According to a collision-limit estimate on r2SCAN-D4//PBE0-D3(BJ), the gas-phase reaction ZrBr(NMe2)3 → ZrBr(NMe2)2 + NMe2 (remark: not checked against measurements) has a log10 of an upper bound on the high-pressure rate constant in s⁻¹ (200 °C) of -18.9, a log10 of an upper bound on the high-pressure rate constant in s⁻¹ (300 °C) of -12.1 and a log10 of an upper bound on the high-pressure rate constant in s⁻¹ (400 °C) of -7.3.